Calculated properties

Within r²SCAN, orthorhombic La$_2$GeSi$_3$ (space group Imm2) is found to have a formation energy of -0.7 eV/atom.

Within r²SCAN, MgRuSi (space group Pnma) is found to have a density of 5.56 g/cm³, an energy above competing phases of -67 meV/atom, a cohesive energy of 4.74 eV/atom and a states at Fermi level of 0.36 per eV per atom.

The (131) facet of orthorhombic LaRh$_2$As (space group Cmcm) was studied in r²SCAN, where its adsorption energy of whole CH4 in r2SCAN equals -0.24 eV.

Within r²SCAN, tetragonal La$_2$SnO$_2$ (space group I4/mmm) is found to have a net magnetic moment of 0.0 μB/atom.

Within r2SCAN+rVV10, monoclinic CoTaTe$_2$ (space group P2$_1$/c) is found to have a largest atomic moment of 1.05 μB, a magnetisation of 0.00 T, a size of the spin polarisation at Fermi level of 0.00 % and a lead of parallel spins over the best other order of -21 meV per magnetic atom.

Within r2SCAN+rVV10, tetragonal SnHgK₂Te₄ (space group No. 121) is found to have a net magnetic moment of 0.0 μB/atom.

ScHf5Pd16Si7 (space group P4/mmm) was studied in r²SCAN, where its net magnetic moment equals 0.0 μB/atom.

Ga2V4O9 (space group P-3c1) was studied in r²SCAN, where its volume equals 10 Å³/atom.

TaIrSi (space group F-43m) was studied in r²SCAN, where its shear modulus equals 95 GPa and its Young's modulus equals 250 GPa.

TlMo2O5 (space group C2/m) was studied in r²SCAN, where its bulk modulus equals 75 GPa.

The (01$\bar{1}$) facet of triclinic GdHg$_{16}$Be$_3$PSe$_{19}$ (space group P1) was studied in r²SCAN (remark: perhaps lowered by a distortion), where its surface energy equals 0.3 J/m2.

Within r2SCAN+U, NiSn(OH)6 (space group P21) is found to have a formation energy of -1.3 eV/atom.